Simulation summary

the (100) intermetallic Sc2ZrIn surface (I-4m2) (t_film = 4.3 Å) was studied in DFT (r2SCAN), where its work function equals 3.08 eV. Within vdW-DF, the (100) Ti2W2CN surface (I-4m2) (t_film = 8.4 Å) (remark: doubtful: it includes the strain energy of another functional's geometry) is found to have a surface energy of 2.03 J/m2. the (010) BiAsS3 surface (Pnma) (t_film = 5.7 Å) was studied in DFT (LDA), where its ionization potential equals 5.58 eV. Within hybrid DFT (HSE06), the (10-10) face of CaCu2Si (calcium copper silicide) (R-3m) (t_film = 5.9 Å) (remark: doubtful) is found to have a work function of 3.70 eV. Within DFT (r2SCAN), Ti3Nb3Ge4 (titanium niobium germanide) (Amm2) is found to have a volume of 16.3 Å³/atom. the (100) Zn6S5Te surface (C2) (t_film = 5.8 Å) was studied in vdW-DF3-opt2 (remark: doubtful: it includes the strain energy of another functional's geometry), where its surface energy equals 0.62 J/m2. Within SOGGA, intermetallic Ti2Ni3Cu3 (R32) is found to have a density of states within about 0.2 eV of the Fermi level of 0.497 states/eV per atom. Within DFT (PBEsol), TiNbCo2Pt2Al2 (C222) is found to have a bulk modulus of 203 GPa. A neutral Se-on-Pd antisite defect (SePd) in a sheet of Pd2Se3 (palladium selenide) (supercell size: 20 atoms) was studied in HLE16, where its ionization potential equals 6.25 eV. Within hybrid DFT (HSE06), a substitutional Al impurity at the B site (AlB) (site 1 of 2) in GaB4P5 (Imm2) (site fraction 1/12) is found to have a calculated widest gap near the Fermi level of 1.106 eV and a calculated gap between filled and empty levels of 1.106 eV. Within DFT (r2SCAN), a substitutional Mn impurity at the Mo site (MnMo) in NbMoSi (niobium molybdenum silicide) (P-62m) (doped with 11.1% manganese) is found to have a lattice constant a of 6.874 Å, a lattice constant c of 3.332 Å, a mean distance from the doped site to its 4 nearest neighbours of 2.435 Å and a change in volume per atom of -1.288 %. the (100) intermetallic Zr2AuAl2 surface (P4/mbm) (t_film = 16.4 Å) was studied in DFT (PBEsol), where its work function equals 3.82 eV. intermetallic Ti3Ag (P4/nmm) was studied in OFR2, where its density of states within about 0.4 eV of the Fermi level equals 1.158 states/eV per atom. Within MACE-MPA-0 (machine-learned potential), a neutral vacant Zn site (VZn) in Sr2RuZnO6 (strontium ruthenium zinc oxide) (I4/m) (40-atom simulation cell, with respect to the elemental phases) is found to have a formation energy of 3.66 eV. Within DFT (LDA), a neutral vacant S site (VS) (site 2 of 4) in SnPt2S4Se2 (P3m1) (36-atom simulation cell, with respect to the elemental phases) (remark: doubtful: it includes the strain energy of another functional's geometry) is found to have a formation energy of 2.19 eV. Within DFT (PBEsol), the (010) intermetallic Ru3CuAl6 surface (Amm2) (t_film = 6.5 Å) is found to have a work function of 4.70 eV. Within DFT (PBEsol), Be3ZnTe3S (R3m) is found to have a density of 4.942 g/cm³, a mean distance to the nearest neighbour of 2.296 Å, a lattice constant a of 7.830 Å, a lattice constant c of 9.631 Å, a mean distance from Te to its 4 nearest neighbours of 2.466 Å and a mean distance from S to its 4 nearest neighbours of 2.228 Å. Within DFT (PBEsol), a neutral vacant Ti site (VTi) in intermetallic TiCrIr6 (P4/mmm) (supercell size: 32 atoms) is found to have a density of states within about 0.4 eV of the Fermi level of 0.795 states/eV per atom, a net spin moment of the cell of 0.000 μB and a largest spin moment on one atom of 0.000 μB. Within DFT (r2SCAN), PrLiIn5 (P4/mmm) is found to have a magnetic moment of 0.37 μB/atom. Within MS-B86bl, Y6NiBr10 (yttrium nickel bromide) (P-1) (remark: doubtful: it includes the strain energy of another functional's geometry) is found to have a formation energy of -1.62 eV/atom. the (001) Cd2SSe surface (Pmmn) (t_film = 7.8 Å) was studied in hybrid DFT (HSE06) (remark: doubtful: it includes the strain energy of another functional's geometry), where its surface energy equals 0.44 J/m2. Within DFT (r2SCAN), the (010) LaPtGeSi surface (P21/m) (t_film = 13.0 Å) is found to have a calculated band gap of 0.00 eV. Within HLE16, the (001) face of zinc oxide (ZnO) (Pnma) (t_film = 10.4 Å) is found to have an electron affinity of 3.86 eV. As measured, ZnO (wurtzite, P63mc) has an electron affinity of 4.35 eV. Within r²SCAN+SOC, a neutral vacant Hf site (VHf) in a sheet of Hf2TaSe6 (hafnium tantalum selenide) (27-atom simulation cell, with respect to the elemental phases) (remark: doubtful: it includes the strain energy of another functional's geometry) is found to have a formation energy of 5.27 eV.